Relaxed structures from a DFT study of Au on Si's site next to Ga on Si's site in Si (Fd-3m)

They can include metastable forms, forms that only their symmetry keeps from distorting, and reference structures, such as a clean host or a free molecule. Many lattices were held, and may come from another functional. Learned potentials proposed many of the starting structures, and made any amorphous part.

A supercell with the defect (1 Au, 1 Ga and 214 Si atoms, charge -1, net moment 1 μB), relaxed in HSE06:
216
Lattice="16.3327 0 0 0 0 16.3327 0 -16.3327 0" pbc="T T T"
Si 0.679 -15.655 0.674
Si 6.131 -15.651 0.678
Si 11.575 -15.657 0.668
Si 3.405 -12.928 0.677
Si 8.85 -12.933 0.678
Si 14.292 -12.941 0.667
Si 0.679 -10.21 0.679
Si 6.124 -10.207 0.682
Si 11.568 -10.216 0.68
Si 3.398 -7.48 0.689
Si 8.843 -7.488 0.684
Si 14.285 -7.504 0.696
Si 0.677 -4.761 0.68
Si 6.117 -4.762 0.69
Si 11.561 -4.768 0.688
Si 3.399 -2.041 0.679
Si 8.838 -2.043 0.689
Si 14.29 -2.044 0.677
Si 4.769 -14.288 2.036
Si 10.214 -14.295 2.032
Si 15.653 -14.292 2.036
Si 2.046 -11.561 2.035
Si 7.488 -11.569 2.039
Si 12.933 -11.578 2.033
Si 4.763 -8.842 2.044
Si 10.208 -8.85 2.041
Si 15.652 -8.85 2.045
Si 2.038 -6.113 2.049
Si 7.481 -6.124 2.046
Si 12.926 -6.129 2.045
Si 10.196 -3.406 2.043
Si 15.651 -3.401 2.043
Si 2.041 -0.679 2.041
Si 7.482 -0.681 2.045
Si 12.93 -0.681 2.038
Si 4.755 -3.398 2.05
Si 8.849 -15.65 3.396
Si 14.292 -15.653 3.401
Si 3.407 -15.647 3.395
Si 0.682 -12.916 3.385
Si 6.126 -12.926 3.401
Si 11.57 -12.935 3.397
Si 3.401 -10.199 3.405
Si 8.846 -10.207 3.403
Si 14.287 -10.204 3.39
Si 0.675 -7.478 3.404
Si 6.119 -7.48 3.409
Si 11.563 -7.486 3.407
Si 8.837 -4.762 3.411
Si 14.286 -4.762 3.402
Si 3.39 -4.749 3.421
Si 0.677 -2.037 3.405
Si 6.12 -2.037 3.407
Si 11.557 -2.041 3.392
Si 2.048 -14.269 4.738
Si 15.656 -11.546 4.74
Si 12.912 -3.4 4.749
Si 7.491 -14.288 4.758
Si 12.932 -14.29 4.762
Si 4.766 -11.56 4.762
Si 10.21 -11.571 4.759
Si 12.928 -8.85 4.76
Si 2.042 -8.832 4.765
Si 7.484 -8.842 4.764
Si 4.757 -6.114 4.77
Si 10.201 -6.123 4.768
Si 15.647 -6.118 4.769
Si 2.027 -3.385 4.789
Si 7.477 -3.398 4.773
Si 4.762 -0.675 4.765
Si 10.204 -0.68 4.76
Si 15.653 -0.676 4.769
Si 11.568 -15.654 6.122
Si 0.691 -15.614 6.094
Si 6.132 -15.647 6.12
Si 3.407 -12.922 6.12
Si 8.85 -12.928 6.123
Si 14.293 -12.894 6.09
Si 0.682 -10.198 6.118
Si 6.123 -10.199 6.126
Si 11.564 -10.207 6.123
Si 3.392 -7.465 6.135
Si 8.838 -7.48 6.129
Si 14.285 -7.488 6.123
Si 11.566 -4.763 6.127
Si 0.65 -4.742 6.149
Si 6.107 -4.75 6.138
Si 3.387 -2.007 6.14
Si 8.849 -2.041 6.128
Si 14.262 -2.041 6.106
Si 15.666 -14.233 7.429
Si 4.789 -14.269 7.48
Si 10.211 -14.292 7.483
Si 2.049 -11.553 7.478
Si 7.492 -11.561 7.481
Si 12.931 -11.566 7.48
Si 10.199 -8.85 7.484
Si 4.762 -8.831 7.486
Si 15.651 -8.844 7.485
Si 2.027 -6.101 7.5
Si 7.478 -6.113 7.489
Si 12.91 -6.145 7.487
Si 4.738 -3.385 7.501
Si 10.217 -3.395 7.494
Si 15.562 -3.404 7.495
Si 7.487 -0.678 7.487
Si 12.945 -0.667 7.487
Si 2.047 -0.592 7.48
Si 8.853 -15.655 8.848
Si 3.433 -15.614 8.836
Si 14.351 -15.599 8.76
Si 0.693 -12.913 8.834
Si 6.142 -12.916 8.846
Si 11.58 -12.938 8.845
Si 3.409 -10.198 8.846
Si 8.848 -10.209 8.848
Si 14.291 -10.207 8.846
Si 11.552 -7.5 8.849
Ga 0.721 -2.067 8.806
Si 0.676 -7.483 8.852
Si 6.123 -7.478 8.852
Si 8.848 -4.761 8.85
Si 14.252 -4.791 8.853
Si 3.378 -4.741 8.878
Si 6.122 -2.037 8.851
Si 11.592 -2.044 8.859
Si 7.491 -14.292 10.207
Si 12.964 -14.314 10.183
Si 2.097 -14.234 10.194
Si 10.214 -11.575 10.204
Si 15.658 -11.568 10.203
Si 4.787 -11.547 10.205
Si 2.043 -8.844 10.209
Si 7.482 -8.85 10.208
Si 12.928 -8.85 10.208
Si 10.177 -6.155 10.212
Si 4.758 -6.118 10.213
Si 15.647 -6.125 10.212
Si 12.878 -3.472 10.234
Si 7.485 -3.401 10.21
Si 4.758 -0.676 10.207
Si 10.217 -0.686 10.207
Si 2.032 -3.404 10.298
Au 15.481 -0.62 10.377
Si 0.766 -15.601 11.51
Si 6.126 -15.653 11.568
Si 11.606 -15.679 11.559
Si 3.437 -12.895 11.567
Si 8.861 -12.942 11.568
Si 14.303 -12.943 11.557
Si 0.682 -10.207 11.569
Si 6.137 -10.205 11.573
Si 11.572 -10.216 11.569
Si 3.405 -7.489 11.576
Si 8.831 -7.504 11.575
Si 14.288 -7.489 11.572
Si 0.674 -4.791 11.609
Si 6.125 -4.762 11.575
Si 11.524 -4.811 11.576
Si 14.247 -2.209 11.615
Si 3.421 -2.041 11.597
Si 8.851 -2.044 11.571
Si 4.765 -14.29 12.927
Si 10.233 -14.311 12.916
Si 15.676 -14.314 12.896
Si 2.046 -11.567 12.929
Si 7.495 -11.578 12.927
Si 12.939 -11.582 12.921
Si 4.768 -8.851 12.933
Si 10.207 -8.858 12.93
Si 15.652 -8.85 12.933
Si 2.041 -6.145 12.95
Si 7.482 -6.129 12.934
Si 12.921 -6.138 12.938
Si 4.779 -3.4 12.948
Si 10.201 -3.414 12.936
Si 2.04 -0.668 12.915
Si 7.49 -0.682 12.93
Si 12.939 -0.743 12.922
Si 15.627 -3.473 12.983
Si 3.405 -15.655 14.292
Si 8.859 -15.657 14.285
Si 14.3 -15.679 14.254
Si 0.682 -12.938 14.28
Si 6.13 -12.935 14.289
Si 11.577 -12.94 14.283
Si 3.403 -10.208 14.295
Si 8.848 -10.216 14.292
Si 14.291 -10.217 14.288
Si 0.678 -7.5 14.308
Si 6.121 -7.486 14.297
Si 11.565 -7.499 14.295
Si 3.401 -4.763 14.294
Si 8.839 -4.768 14.298
Si 14.284 -4.812 14.337
Si 11.557 -2.051 14.303
Si 0.668 -2.044 14.269
Si 6.136 -2.041 14.303
Si 2.043 -14.292 15.648
Si 7.495 -14.295 15.646
Si 12.944 -14.31 15.627
Si 4.768 -11.571 15.649
Si 10.213 -11.578 15.647
Si 15.656 -11.575 15.646
Si 2.034 -3.395 15.643
Si 15.653 -0.686 15.642
Si 2.044 -8.851 15.661
Si 12.93 -8.858 15.653
Si 7.486 -8.85 15.652
Si 15.648 -6.155 15.684
Si 4.759 -6.123 15.659
Si 10.206 -6.13 15.654
Si 7.484 -3.406 15.664
Si 12.923 -3.414 15.66
Si 4.768 -0.68 15.656
Si 10.2 -0.691 15.66
